Computed values

[SevenNet-l3i5 (machine-learned potential)] B1 CaO, biaxially strained by +1.6% in the (111) plane: strain energy = 4.810 meV/atom, mean biaxial stress (tension positive) = 3.328 GPa
[vdW-DF3-opt1] cubic Na3Sb (Fm-3m), +1% uniaxial strain along [001]: strain energy = 0.074 meV/atom, uniaxial stress (tension positive) = 0.092 GPa
[Stillinger-Weber (force field)] CdSe (R3m), -3% strain applied along the [1-100] axis: strain energy = 6.493 meV/atom, uniaxial stress (tension positive) = -2.492 GPa
[GFN1-xTB (tight binding)] C (Fd-3m), +3% biaxial strain in the (110) plane: strain energy = 40.71 meV/atom, mean biaxial stress (tension positive) = 37.07 GPa
[PET-MAD-S 1.6+D3(BJ) (machine-learned potential)] weberite-type La3TaO7 (Cmcm), -3% uniaxial strain along [010], other dimensions held: strain energy = 6.994 meV/atom, uniaxial stress (tension positive) = -5.228 GPa
[PBEsol] Cd4SeTe3 (Pm), -0.5% biaxial strain in the (001) plane: strain energy = 0.323 meV/atom, mean biaxial stress (tension positive) = -0.317 GPa
[SG4] SbNbO4 (Cmc21), biaxially strained by +1.6% in the (001) plane: strain energy = 4.356 meV/atom, mean biaxial stress (tension positive) = 3.358 GPa
[SevenNet-l3i5 (machine-learned potential)] PbCd3Se2S2 (C2), +3% shear strain between [001] and [010]: strain energy = 0.737 meV/atom, shear stress component = 0.262 GPa